Calculations on MgAs2 (space group I4122) with hybrid DFT (HSE06) yield a formation energy of -0.42 eV per atom.
With DFT (r2SCAN), we obtain for Cu2Sn2AsBiSb2 (space group C2, #5) a formation energy of 0.06 eV per atom.